| Crystal | System | Method | Remark | Lower limit of log₁₀[r_uptake(bare Ge)/r_uptake(SiO2)] at 400 °C | Lower limit of log₁₀[r_uptake(bare Ge)/r_uptake(SiO2)] at 500 °C | Lower limit of log₁₀[r_uptake(bare Ge)/r_uptake(SiO2)] at 600 °C | log₁₀ of the bare Ge to SiO2 uptake-rate ratio at 400 °C (upper limit) | log₁₀ of the bare Ge to SiO2 uptake-rate ratio at 500 °C (upper limit) | log₁₀ of the bare Ge to SiO2 uptake-rate ratio at 600 °C (upper limit) |
|---|---|---|---|---|---|---|---|---|---|
| bare (100)-oriented Ge substrate with p(2×2)-ordered buckled dimers vs. an a-SiO2 substrate with 4.1 surface OH groups/nm² | initial uptake of methylsilane with no inhibitor, precursor at 10 Pa | transition-state theory on optB88-vdW//r2SCAN+rVV10 (no better than guessing on published processes) | r2SCAN+rVV10 missed its lab check on sticking probabilities; first steps on ideal surfaces, not a film's selectivity; one patch of a glass that a learned potential made; the limits are for a further step that takes 1 s or no time; the slab has a lower form; this approach missed its lab check on selectivity | 3.7 | 1.7 | 0.2 | 4.7 | 4.3 | 3.9 |